{"formula": "MnHfSb2O8", "sg": "Cmmm", "xc": "r2SCAN+U and HSE06", "ε_inf": 4.06, "phonon contribution to the static permittivity": 9.54, "real part of the refractive index": 2.01, "birefringence": 0.148, "sub-gap reflectivity R": 0.113, "electronic polarisability [Å³ per formula unit]": 17.4}
{"formula": "Fe3Al2Si3", "sg": "P-1", "xc": "r2SCAN + spin-orbit coupling", "remark": "The undoped crystal's own electrons and holes change the coefficient by 10 μV/K or more up to 10¹⁹ per cm³ at 600 K and up to 10²⁰ at 900 K, and the second set's often at heavier doping and lower temperature too. Those values hang on the gap, and on giving electrons and holes the same relaxation time. HSE06 gives these bands a gap of 1.00 eV", "relaxation-time-normalized conductivity at 300 K (undoped, third-highest principal value) [×10¹⁸ per Ω m s]": 0.0015, "relaxation-time-normalized conductivity at 600 K (undoped, third-highest principal value) [×10¹⁸ per Ω m s]": 0.21, "relaxation-time-normalized conductivity at 900 K (undoped, third-highest principal value) [×10¹⁸ per Ω m s]": 1.2}
{"formula": "NaScCl4", "sg": "Pbcn", "xc": "r2SCAN+rVV10", "mean Na on-site force constant [N/m]": 35, "mean Sc on-site force constant [N/m]": 175, "mean Cl on-site force constant [N/m]": 72}
{"formula": "SrCaCdP2", "sg": "Cmc2_1", "xc": "r2SCAN+rVV10", "√⟨u_a²⟩ of Cd at 298 K [angstrom]": 0.088, "rms displacement u_rms of Cd along [010] at T = 298 K [angstrom]": 0.098, "rms thermal displacement of Cd atoms parallel to c at 298 K [angstrom]": 0.109, "√⟨u_a²⟩ of P at 298 K [angstrom]": 0.083, "rms displacement u_rms of P along [010] at T = 298 K [angstrom]": 0.089, "rms thermal displacement of P atoms parallel to c at 298 K [angstrom]": 0.107}
{"formula": "ordered CuBSe1.5S0.5", "sg": "C2", "xc": "r2SCAN", "effective LO phonon energy ħω_LO [meV]": 52}
{"formula": "chalcopyrite-type AgFeS2", "case": "for T = 300 K", "xc": "r2SCAN", "lattice thermal conductivity along the a axis within a single 100 nm grain [W m-1 K-1]": 0.86, "lattice thermal conductivity along the b axis within a single 100 nm grain [W m-1 K-1]": 0.86, "phonon thermal conductivity in the c direction inside one 100 nm grain [W m-1 K-1]": 0.77}
{"formula": "PrOBr", "sg": "P4/nmm", "xc": "HSE06", "ε_inf": 4.13, "real part of the refractive index": 2.03, "birefringence": 0.086, "sub-gap reflectivity R": 0.116, "electronic polarisability [Å³ per formula unit]": 7.90}
{"formula": "Ba3Sc2H2O5", "sg": "I4/mmm", "case": "for T = 600 K", "xc": "r2SCAN", "κ-weighted median phonon group velocity for transport along the least conductive direction [km/s]": 2.2, "κ-weighted median phonon lifetime for transport along the least conductive direction [ps]": 35}